Simulation summary

When monoclinic Mg2BeTe3 [No. 9] is calculated with PBEsol+D3(BJ), the orientationally averaged effective hole mass (harmonic average) is 0.406 m₀.

We ran DFT-r2SCAN on rhombohedral RbMgAs3O6 [No. 146] and found that its orientationally averaged effective hole mass (harmonic average) is 1.964 m₀.

We ran mTASK on orthorhombic SrTaNO2 [No. 46] and found that its orientationally averaged effective hole mass (harmonic average) is 0.519 m₀.

We ran DFT-PBEsol on orthorhombic ZrGeO4 [No. 65] and found that its orientationally averaged effective hole mass (harmonic average) is 1.691 m₀, its shear modulus (VRH average) is 107.0 GPa, its aggregate Young's modulus Y (VRH) is 275.9 GPa, its polycrystalline Poisson's ratio ν (Hill average) is 0.289 and its longitudinal wave speed c_L in a polycrystal is 7.977 km s⁻¹.

When hexagonal NaZnSb [No. 187] is calculated with DFT-r2SCAN, the orientationally averaged effective hole mass (harmonic average) is 0.468 m₀.

We ran DFT (LDA) on orthorhombic VNO2F6 [No. 65] (remark: doubtful) and found that its orientationally averaged effective hole mass (harmonic average) is 4.418 m₀.

We ran DFT-HSE06 on cubic In2MnMgF6 [No. 225] and found that its orientationally averaged effective hole mass (harmonic average) is 1.465 m₀ and its largest on-site spin moment is 4.497 Bohr magnetons.

We ran DFT (LDA) on LuTaO4 [Cmc21] and found that its orientationally averaged effective hole mass (harmonic average) is 1.781 m₀.